Task: estimate the r²SCAN on HSE06 geometries result for Cl on C's site next to vanadium (V, which isn't a vacancy) on Si's site in 4H-SiC (P63mc) (4H polytype, charge +1, spin 3/2, on the quasi-cubic site of C and the quasi-cubic site of Si, about Cs symmetry, nucleus: Si with 4 C at 1.85 to 1.93 Å, 2.69 Å from the atom with the most spin) (remark: the isotropic part lacks core polarization).
Answer: isotropic ²⁹Si hyperfine coupling a -11.4 MHz and axial ²⁹Si hyperfine coupling b (A∥ = a + 2b) -0.50 MHz

Task: estimate the DD-PBE0 on HSE06 geometries result for the complex formed by N replacing O and Na at an interstitial site (N_{O}–Na_{i}) in alpha-quartz SiO2 (P3_221, no. 154) (charge +1, spin 1/2, about C1 symmetry, nucleus: Si with 3 O at 1.60 to 1.61 Å and 1 N at 1.73 Å, 1.73 Å from the atom with the most spin) (remark: the isotropic part lacks core polarization).
Answer: isotropic ²⁹Si hyperfine coupling a 38.4 MHz and axial ²⁹Si hyperfine coupling b (A∥ = a + 2b) -0.72 MHz

Task: estimate the HSE result for the complex formed by substitutional Bi and substitutional Te (Bi_{Si}–Te_{Si}) in Si (charge 0, spin 1/2, about C3v symmetry, nucleus: Si with 4 Si at 2.36 Å, 4.48 Å from the atom with the most spin, mean of 3 alike, the lower in isotropic coupling's size of 2 such) (remark: probably depends on the cell's size; the isotropic part lacks core polarization).
Answer: isotropic ²⁹Si hyperfine coupling a -13.9 MHz and axial ²⁹Si hyperfine coupling b (A∥ = a + 2b) -0.12 MHz

Task: estimate the r²SCAN on HSE06 geometries result for the complex formed by Hf replacing Si and a Si-on-N antisite defect (Hf_{Si}–Si_{N}) in β-Si3N4 (charge 0, spin 1/2, on the N site with 3 Si at a mean 1.74 Å, about C1 symmetry, nucleus: Si with 3 N at 1.71 to 1.88 Å and 1 Si at 2.34 Å, 2.34 Å from the atom with the most spin) (remark: the isotropic part lacks core polarization).
Answer: isotropic ²⁹Si hyperfine coupling a -5.06 MHz and axial ²⁹Si hyperfine coupling b (A∥ = a + 2b) -9.17 MHz

Q: What does DD-PBE0 on HSE06 geometries give for Pt on Si's site in zinc-blende SiGe (F-43m) (an ordered alloy, charge +1, spin 1/2, about C3v symmetry, nucleus: Si with 4 Ge at 2.40 Å, 7.92 Å from the atom with the most spin, mean of 3 alike) (remark: sensitive to the k-mesh; rough, as it's sensitive to the k-mesh; the isotropic part lacks core polarization)?
A: The isotropic ²⁹Si hyperfine coupling a is -3.47 MHz and the axial ²⁹Si hyperfine coupling b (A∥ = a + 2b) is -1.30 MHz.

Task: estimate the DD-PBE0 on HSE06 geometries result for the complex formed by N replacing O and a vacant O site (N_{O}–Vac_{O}) in ZrSiO4 (I4_1/amd, no. 141) (charge +2, spin 1/2, about Cs symmetry, nucleus: Si with 3 O at 1.63 Å and 1 N at 1.77 Å, 1.77 Å from the atom with the most spin) (remark: the isotropic part lacks core polarization).
Answer: isotropic ²⁹Si hyperfine coupling a 31.6 MHz and axial ²⁹Si hyperfine coupling b (A∥ = a + 2b) 0.95 MHz

Q: What does DD-PBE0 on HSE06 geometries give for the complex formed by a Si-on-Hf antisite defect and a vacant Hf site (Si_{Hf}–Vac_{Hf}) in zircon-type HfSiO4 (charge -1, spin 1/2, about C1 symmetry, nucleus: Si with 4 O at 1.62 to 1.63 Å, 3.49 Å from the atom with the most spin) (remark: the isotropic part lacks core polarization)?
A: The isotropic ²⁹Si hyperfine coupling a is 0.86 MHz and the axial ²⁹Si hyperfine coupling b (A∥ = a + 2b) is -0.37 MHz.